With LAK + Landauer transport, we obtain for the tungsten/tantalum/tungsten junction (all body-centered cubic, (110) interfaces, 4 atomic layers of tantalum) (bottom-up layer order, up to 2.7% applied strain, close-packed rows parallel) (remark: the same calculation in r2SCAN missed its lab check on sharp joins of pure metals; an idealized interface) a specific resistance (resistance × area) of 1.47 fΩ m², an average reflection probability R of 50.0 % and a specific Landauer conductance (per unit area) of 0.3396 ×10¹⁵ S/m².

With RPBE, we obtain for the jump of one host Si atom into a neighboring Si vacancy in WSi2 in I4/mmm (2.63 Å jump with fractional vector -0.5, -0.5, -0.17) (remark: not checked against measurements) an energy barrier Eb of 0.62 eV.

With HSE06 on r²SCAN+rVV10 geometries, we obtain for tetragonal (P42/nmc) HfO2 with Y on 12.5% of the cation sites and compensating vacancies on 3.12% of the O sites, with the dopants filling adjacent cation planes in turn, normal to the polar phase's a axis (unstrained Hf28Y4O62 supercell) (remark: not checked against measurements; the tetragonal cell is distorted, and is tetragonal only on average) an E_HOMO − E_HOMO(polar Pca2_1 phase), anion-aligned of 0.03 eV and a ΔEC relative to the polar Pca21 phase (aligned at the anions) of 0.48 eV.

Calculations on the appearance of Cl⁺ from gaseous CHF2Cl under electron impact (co-products: CHF2 + 2 e⁻) with r²SCAN-D4//ωB97X-D3(BJ) yield a thermodynamic energy threshold E_thr at 0 K of 16.58 eV.

With DD-PBE0 on r²SCAN geometries, we obtain for one extra Li atom in carbon-doped silicon oxide (SiCOH) with a 1:3 methyl-to-Si ratio (charge state +1, averaged over cells) (remark: not checked against measurements; the glass is a bond-switching model) a barrier for 10 Å migration out of its deepest site of 0.81 eV.

With r²SCAN+rVV10, we obtain for the reaction H* + H* → H2(g) (recombinative desorption) at an adatom and the nearest rest atom (N-H and Ga-H) on H-covered GaN(0001) surface with (2×2) periodicity and N adatoms (A = 1.05 nm² per surface cell) a Bader charge of the reacting Ga atom at the transition state of 1.57 e and a Bader charge of the reacting N atom at the transition state of -1.43 e.

Calculations on an O atom (neighbours Ga at 1.94 Å (which has 5 O), Ga at 1.97 Å (4 O), Ga at 2.13 Å (5 O), Zn at 2.28 Å (4 O); 1.9 Å from the defect) at an O vacancy (charge +1; the missing O was bonded to 1 Ga and 3 Zn; nearest metals Zn at 1.9 Å, Zn at 2.0 Å, Zn at 2.1 Å, Ga at 2.1 Å and Ga at 3.2 Å) in amorphous Ga-Zn oxide (Ga:Zn = 1:1) with LAK on r²SCAN geometries (remark: not checked against measurements; a learned potential made the glass; this form is never the stable one in HSE06) yield an A_iso(¹⁷O) of -83.0 MHz, a principal value of A(¹⁷O) with the smallest magnitude of -73.0 MHz, an intermediate-magnitude principal component of the oxygen-17 hyperfine interaction of -73.0 MHz and a ¹⁷O hyperfine principal value (largest in magnitude) of -102 MHz.

With RPBE//rev-vdW-DF2, we obtain for CFC(O)O on Rh(211) (remark: the same calculation in rev-vdW-DF2 missed its lab check) a formation energy w.r.t. H2O(g) + CH4(g) + HF(g) + H2(g) of 4.82 eV.